{"compound": "CsLaSn4S10", "space_group": "P-1, #2", "method": "r²SCAN+rVV10", "bulk modulus [GPa]": 35}
{"compound": "ZnGaMoO4", "space_group": "R3m, #160", "method": "r²SCAN+U", "bulk modulus [GPa]": 191}
{"compound": "Zr2Nb6Fe11", "space_group": "P-6m2, #187", "method": "r2SCAN", "bulk modulus [GPa]": 152}
{"compound": "NaLa2Nb6W3Te3O36", "space_group": "P-3m1, #164", "method": "PBEsol", "bulk modulus [GPa]": 73}
{"compound": "FeCrO3", "space_group": "R-3, #148", "method": "r²SCAN+U", "bulk modulus [GPa]": 164}
{"compound": "Sr(VO)2(PO4)2", "space_group": "Fdd2, #43", "method": "r²SCAN+U", "bulk modulus [GPa]": 118}
{"compound": "Cu2FeRh3O7", "space_group": "R3m, #160", "method": "r²SCAN+U", "bulk modulus [GPa]": 196}
{"compound": "LiZn2CoMn2O8", "space_group": "P212121", "method": "r²SCAN+U", "bulk modulus [GPa]": 163}
{"compound": "Th5Ir2H8O6", "space_group": "I4/mmm, #139", "method": "r²SCAN+rVV10", "bulk modulus [GPa]": 167}
{"compound": "Be3AlV2O8", "space_group": "P2_1/m, #11", "method": "r²SCAN+U", "bulk modulus [GPa]": 217}
{"compound": "Be3AlN3", "space_group": "P6_3/mmc, #194", "method": "r2SCAN", "bulk modulus [GPa]": 238}
{"compound": "CuFe2O2F4", "space_group": "P4_2/mnm, #136", "method": "r²SCAN+U", "bulk modulus [GPa]": 152}
{"compound": "CoMn2WO6", "space_group": "P-1", "method": "r²SCAN+U", "bulk modulus [GPa]": 139}
{"compound": "CuCd3Os4O14", "space_group": "C2, #5", "method": "r²SCAN+U", "bulk modulus [GPa]": 187}
{"compound": "SiSeBr2", "space_group": "Pna21", "method": "r2SCAN", "bulk modulus [GPa]": 6}
{"compound": "MoO2 (molybdenum(IV) oxide)", "space_group": "I4_1/amd, #141", "method": "r²SCAN+U", "bulk modulus [GPa]": 182}